{"formula": "GdPt2In intermetallic", "sg": "P6_3/mmc, hexagonal", "case": "(10-10) slab, slab thickness = 11.8 Å", "xc": "r2SCAN", "workfunction [eV]": 3.7}